First-principles data

According to PBEsol ΔSCF on r2SCAN geometries, an Al atom (bonded to 8 Ti at 2.69 to 2.86 Å and 1 Hf at 3.00 Å; in the electrode's outer plane) in a stack of (001)-oriented monoclinic HfO2 between (001)-oriented Ti3AlC electrodes (remark: atoms' shifts narrowly missed their lab check; one small model of the interface; the stack's own moments are left out) has a Fermi-level-referenced Al 2p binding energy (calibrated with one measured line) of 71.92 eV.
According to PBEsol ΔSCF on r2SCAN geometries, an Al atom (bonded to 3 O at 1.76 to 2.05 Å and 2 W at 2.62 to 3.13 Å; 2.3 Å into the amorphous Al2O3 from the electrode's outer plane) in a stack of W/a-Al2O3/W junction with (110)-oriented electrodes (remark: atoms' shifts narrowly missed their lab check; one small model of the interface; the stack has a lower, rebuilt form; the oxide's binding energies are probably too high) has a Fermi-level-referenced Al 2p binding energy (calibrated with one measured line) of 73.99 eV.
According to PBEsol ΔSCF on r2SCAN geometries, an Al atom (bonded to 5 O at 1.94 to 2.08 Å and 1 N at 2.04 Å; 2.3 Å into the amorphous Al2O3 from the electrode's outer plane) in a stack of a-Al2O3 between two TiN(001) contacts (remark: atoms' shifts narrowly missed their lab check; one small model of the interface; the stack has a lower, rebuilt form; the oxide's binding energies are probably too high) has a Fermi-level-referenced Al 2p binding energy (calibrated with one measured line) of 75.92 eV.